VSn<sub>2</sub>, film with its surfaces parallel to the (0001) planes, ~7 Å thick, outermost Sn replaced by Al / DFT-r2SCAN / net magnetization: 1.08 Bohr magnetons per atom
Y<sub>2</sub>IrNi(010) surface (Amm2), 7.7 Å thick layer / DFT-HSE06 (remark: doubtful: it includes the strain energy of another functional's geometry) / E<sub>surf</sub>: 1.36 J/m^2
ZnCd3Sn4As6Sb2 (P1) / DFT-PBEsol / volume per atom: 28.7 A^3/atom
NbAu<sub>2</sub> (P6/mmm), silver substituting for niobium, on 1 of 9 sublattice sites / optB88-vdW (remark: doubtful: it includes the strain energy of another functional's geometry) / substitution energy E<sub>sub</sub>: 1.26 eV
MgNiIn(100) surface (Pnma), 8.5 Å thick layer / MACE-MPA-0 (machine-learned potential) / E<sub>surf</sub>: 0.92 J/m^2
CaMgYZn (F-43m), (110) surface, 10.4 Å film / MS1 / density of states within about 0.2 eV of the Fermi energy: 0.793 states/eV per atom
YCu<sub>2</sub>O<sub>4</sub> (C2/c), chlorine substituting for oxygen, on 1 of 16 sublattice sites / DFT-PBEsol (remark: doubtful: it relaxed to a cell whose proportions differ from the given one's by over 8%) / density of states within about 0.4 eV of the Fermi energy: 0.389 states/eV per atom / spin polarization around the Fermi energy: 12.11 % / net spin magnetisation per cell: 4.197 μB / maximum atom-resolved spin moment: 0.445 μB
Ca<sub>6</sub>LaTe<sub>8</sub> (I4/mmm), neutral lanthanum self-interstitial, 30-atom supercell / DFT-PBEsol / density of states within about 0.4 eV of the Fermi energy: 0.164 states/eV per atom
SrRh<sub>2</sub>Zn<sub>2</sub>(100) surface (I4/mmm), 10.6 Å thick layer / DFT-r2SCAN / E<sub>surf</sub>: 1.23 J/m^2
Cs<sub>2</sub>PoBr<sub>6</sub> (Fm-3m), neutral bromine vacancy, 36-atom supercell / DFT-PBEsol / net spin magnetisation per cell: 1 μB / maximum atom-resolved spin moment: 0.331 μB
Au3Ag2In (P2/m), (001) surface, 12.8 Å film / DFT-HSE06 (remark: doubtful: the k-mesh, or the interpolation on it, may be too coarse) / work function φ: 4.33 eV
HfAt4 (P-1), Zr substituting for Hf, 1 in 6 / r2SCAN+D3(BJ) / lattice parameter a: 7.297 Å / cell parameter along the b axis: 8.221 Å / lattice parameter c: 8.223 Å / avg. dopant–NN distance (6 neighbors): 2.978 Å / ΔV<sub>atom</sub>/V<sub>atom</sub>: 0.035 %
Sc<sub>2</sub>HfZn<sub>6</sub> (P6/mmm) / PET-OMAD-S (machine-learned potential) / ΔH<sub>f</sub>: -0.34 eV per atom
YAsTe(001) surface (Pnma), 4.0 Å thick layer / PET-MAD-S 1.6 (machine-learned potential) / E<sub>surf</sub>: 0.46 J/m^2
Ti<sub>5</sub>VIr<sub>6</sub> (Immm) / PET-OMat-S (machine-learned potential) / ΔH<sub>f</sub>: -0.83 eV per atom
ordered Sn<sub>0.5</sub>Ge<sub>0.5</sub>Se (P3m1), neutral selenium vacancy (site 3 of 6), vs. pure elements, 36 atoms/cell / DFT-HSE06 (remark: doubtful: it includes the strain energy of another functional's geometry) / formation energy E<sub>f</sub>: 2.11 eV
C40 titanium disilicide (P6<sub>2</sub>22) / PET-MAD-S 1.6 (machine-learned potential) / ΔH<sub>f</sub>: -0.51 eV per atom [expt.: TiSi2 (Fddd): formation enthalpy = -42.9 kcal/mol, or -0.62 eV/atom (298 K)]
Ag<sub>2</sub>Al<sub>7</sub>(11-20) surface (P-31m), 7.6 Å thick layer / optB88-vdW / work function φ: 4.07 eV
Ni<sub>3</sub>Cu(11-20) surface (R-3m), 4.9 Å thick layer / DFT-r2SCAN / work function φ: 4.28 eV
BaSr<sub>2</sub>AlO (P4/mmm) / DFT-HSE06 (remark: doubtful: the cell and its end members may not have kept one structure) / E<sub>mix</sub> (ref. Ba<sub>3</sub>AlO and Sr<sub>3</sub>AlO, both Pm-3m): 16.54 meV per atom
NaRhSe<sub>2</sub>(11-20) surface (R-3m), 7.6 Å thick layer / DFT-r2SCAN / mean nearest-neighbor separation: 2.547 Å / distance between the top and bottom atomic planes of the slab: 5.874 Å / shortest interatomic distance: 2.380 Å
Nb<sub>3</sub>B<sub>2</sub>(101) surface (P4/mbm), 4.3 Å thick layer / HISS / calculated VBM–CBM gap: 0.00 eV [expt.: bulk Nb3B2 (P4/mbm): band gap = 0 eV (metallic, no gap)]
orthorhombic gadolinium fluoride / DFT-HSE06 / calculated VBM–CBM gap: 9.77 eV [expt.: GdF3 (Pnma): band gap = 11.0 eV (film)]
V2CS (R-3m), neutral C vacancy, 28-atom cell, from the pure elements / MACE-MPA-0 (machine-learned potential) / formation energy E<sub>f</sub>: 1.48 eV